Calculated properties

formula & space group & case & theory & remark & result \\
\hline
TaN & No. 187 & vacancy-assisted Ge migration, at a N lattice site with a paired N vacancy, rich limits bounded by the pure elements or by spontaneously forming vacancies, no competing compounds included & RPBE on r2SCAN geometries & the same calculation in r2SCAN missed its lab check; may not be converged with the cell's size; diffusion in real samples may be far faster & Q with thermal equilibrium vacancies (Ta-rich limit) 5.98 eV; Q with thermal equilibrium vacancies (N-rich limit) 7.87 eV \\
alpha-cristobalite SiO$_2$ (101) surface, single silanol coverage 4.9 /nm² & - & reaction O-AlEt2* + O3 → O-AlEt(OOOEt)* (oxidant's insertion; following O-H* + AlEt3 → O-AlEt2* + C2H6; the grafted Al is bonded to one O and one OH of the surface), in-plane supercell area 1.63 nm² & transition-state theory on rev-vdW-DF2//r2SCAN+rVV10 & not checked against measurements; a barrierless path may exist; a lower path may exist; a spin crossing wasn't calculated; an electron probably moves on adsorption; its electronic state is in doubt; one determinant describes ozone poorly; the surface has already gained unpaired spins & log10(k/s⁻¹) from the adsorbed state at 100 °C 9.4; log10(k/s⁻¹) from the adsorbed state at 200 °C 10.0; log10(k/s⁻¹) from the adsorbed state at 300 °C 10.4; log10(k/s⁻¹) from the adsorbed state at 400 °C 10.7 \\
gas-phase ligand exchange PtH(CH3)2Cp + SiH4 → PtH2(CH3)Cp + SiH3CH3 & - & - & r2SCAN-D4//ωB97X-D3(BJ) & not checked against measurements & activation enthalpy at 298 K relative to the separated reactants on the singlet surface 164.3 kJ/mol \\
AlN & - & Be substitutional on Al neighboring a S substitutional on N, charge +1, spin 1/2, about Cs symmetry, nucleus: N with 4 Al at 1.89 to 1.90 Å, 2.89 Å from the atom with the most spin, mean of 2 alike & PBEsol on HSE06 geometries & - & isotropic part of the nitrogen-14 hyperfine tensor 2.50 MHz; ¹⁴N anisotropic hyperfine constant b (A∥ = a + 2b) 3.04 MHz; C$_Q$(¹⁴N) 0.32 MHz; net unpaired spin inside the atomic Voronoi polyhedron 0.057 electrons \\
gas-phase protolysis Hf(N(CH$_3$)$_2$)4 + CH$_3$OH → Hf(N(CH$_3$)$_2$)3(CH$_3$O) + HN(CH$_3$)$_2$ & - & - & ωB97M-V//ωB97X-D3(BJ) & this method missed its lab check on transition metals' reaction enthalpies & enthalpy of reaction at 298 K -71.7 kJ/mol; Δ$_r$G(100 °C, 1 bar) -77.1 kJ/mol; Δ$_r$G(200 °C, 1 bar) -78.3 kJ/mol; Δ$_r$G(300 °C, 1 bar) -79.3 kJ/mol; Δ$_r$G(400 °C, 1 bar) -80.3 kJ/mol \\
NiSi & Pnma & P on Si's site near Si on Ni's site & r2SCAN & - & distance from the P defect atom to the nearest Si site of the perfect lattice 0.16 Å \\
SiHCl2 adsorbed on Ru/Si-terminated CsCl-type RuSi(110) precovered with 2.1 tmm per nm² & - & 0.97 nm² cell, tmm: trimethylenemethane & r2SCAN+rVV10//rev-vdW-DF2 & the same calculation in rev-vdW-DF2 missed its lab check on clean surfaces & ΔE$_f$ (vs. HCl(g), SiH$_4$(g), H$_2$(g)) -3.30 eV; change in adsorption energy relative to the clean surface (positive = weaker binding) -0.02 eV \\
fluorinated m-ZrO$_2$(-111) with 18.0 F/nm² & - & reaction Zr* + CO(g) → Zr(CO)* at a top Zr atom (originally bonded to 6 F; already out on the surface, 6.4 Å from its lattice site), rebuilt surface, 1.33 nm² simulation cell & HSE06-D3(BJ)//r2SCAN+rVV10 & not checked against measurements; a state may be metastable; the surface has many rebuilt forms, and lower ones may exist; the surface is metastable, as it has a lower form & reaction energy ΔE for taking up the ligand -0.51 eV \\
TS of the protolysis IrCl3(g) + (CH3)2NNH2(g) → Ir(CH3N(CH3)NH)Cl2(g) + HCl(g) & - & reaction path with spin multiplicity 3 & ωB97X-D3(BJ) & - & length of the forming H–Cl bond 1.44 Å; Mayer bond order of the incipient H···Cl bond 0.70 \\
bare bixbyite-type Y$_2$O$_3$(111) & - & reaction Y* + CH3OH(g) → Y(OCH3)* + H* (on O) at a top Y atom (originally bonded to 5 O), 1.94 nm² slab cell & ωB97M-V//r2SCAN+rVV10 & not checked against measurements; a state may be metastable & reaction energy ΔE for taking up the ligand -2.39 eV \\
second transition structure in the aqueous cleavage of the Ta-O bond of TaO(OH)$_2$-OTaO(OH)$_2$ (a cluster model of Ta$_2$O$_5$) by HF$_2$⁻ in the presence of NH$_4$⁺ & - & 3 further explicit waters, etchant at 1 mol/L, its parts already together, a path on which the metal first binds the new group; at this point: Ta-F forms & ωB97M-V/SMD//B3LYP-D4 & the vibrations don't confirm a saddle & Wiberg bond index (WBI) for the Ta-O bond to the departing group 0.84 \\
the gas-phase protolysis GeCl2(NH2)2 + NH3 → GeCl(NH2)3 + HCl & - & - & CCSD(T)//ωB97X-D3(BJ) & the same calculation in ωB97M-V missed its lab check on activation energies; the saddle lies below the separated products; its basis overbinds saddles with such heavy atoms, so the barrier is probably too low & activation enthalpy at 298 K relative to the separated reactants on the singlet surface 20.0 kJ/mol \\